Computed values

1. beta-TiCu4 (100) surface, film 8.9 angstroms in thickness: r2SCAN meta-GGA ⟨dNN⟩ 2.485 Å, vertical distance between the film's topmost and bottommost nuclei 7.490 Å, shortest interatomic contact 2.420 Å
2. manganese gallium oxide (MnGa2O4) (space group C2/m): BEEF-vdW (remark: not the ground state; doubtful: it includes the strain energy of another functional's geometry) formation energy per atom -1.68 eV/atom
3. Ta2Co3Sn, (10-10) film, about 13 Å thick (on the ordered crystal's own axes), with Fe for the outermost Co: DFT (PBEsol) (remark: doubtful) net magnetization 0.05 μB/atom
4. Co8Pt (space group I4/mmm): DFT (PBEsol) average volume per atom 11.0 A^3/atom